Simulation summary

compound & symmetry & system & method & density of states within about 0.2 eV of the Fermi level [states/eV per atom] \\
\hline
(10-11)-oriented MgZr2 surface & C2/m & 10.9 Å thick film & LDA & 1.019 \\
(100)-oriented LaSc2Ga4 surface & Immm & 10.2 Å thick film & vdW-DF2 & 0.953 \\
BaCaSb & P4/nmm & - & r²SCAN+D3(BJ)+SOC & 1.491 \\
(110)-oriented Ti5Ru4Al surface & P4/mmm & 4.3 Å thick film & HSE06 & 0.498 \\
(100)-oriented CaPd2Sn surface & Pmmn & 11.4 Å thick film & PBEsol & 0.436 \\
(101)-oriented Sr5Mg4Zn surface & P4/mmm & 15.9 Å thick film & HSE06 & 0.821 \\
(11-20)-oriented Y5CN4 surface & R-3m & 6.9 Å thick film & r2SCAN & 0.416 \\
(11-20)-oriented TiPdGe surface & P6_3mc & 8.4 Å thick film & v2-sregTM & 0.709 \\